Calculations on the (010) surface of Ag2Cu2TeO6 (C2/m) (13.2 Å film) with HSEsol (remark: not the ground state) yield a theoretical electronic band gap of 1.89 eV.